| crystal | symmetry | case | theory | remark | result |
|---|---|---|---|---|---|
| Ti4N | Pm-3m | neutral Ti interstitial, 35-atom cell | DFT (r2SCAN) | - | largest host-atom relaxation distance 1.083 Å |
| MgGa | Cmcm | Pb substituting for Mg, 1 in 12 | SCAN | doubtful: it includes the strain energy of another functional's geometry | ΔE_sub 1.06 eV |
| (100) Mo4Ta4W3 surface | C2/m, No. 12 | slab thickness = 14.3 Å | DFT (r2SCAN) | - | workfunction 3.85 eV |
| (010) BeHgS2 surface | Pmn2_1, No. 31 | slab thickness = 22.9 Å | hybrid DFT (HSE06) | - | average nearest-neighbor distance ⟨d_NN⟩ 2.194 Å; distance between the top and bottom atomic planes of the slab 21.08 Å; minimum atomic pair distance r_min 2.063 Å |